Calculated properties

Ordered In-for-Ga substitution (1 per 2 Ga sites) in gallium(III) nitride (GaN) in P63mc, no. 186 (WZ, GaInN2 cell, P3m1, net charge 0, full In (0001) planes, pure shear on the (10-10)[-12-10] slip system, other σ_ij relaxed) was studied in r²SCAN, where its distance between the Ga-N neighbours that the load stretches most (at 0% shear strain) equals 2.029 Å, its distance between the Ga-N neighbours that the load stretches most (at 1.4% shear strain) equals 2.035 Å, its distance between the Ga-N neighbours that the load stretches most (at 3.5% shear strain) equals 2.044 Å, its distance between the Ga-N neighbours that the load stretches most (at 7% shear strain) equals 2.061 Å, its distance between the Ga-N neighbours that the load stretches most (at 10.5% shear strain) equals 2.077 Å and its distance between the Ga-N neighbours that the load stretches most (at 14% shear strain) equals 2.091 Å.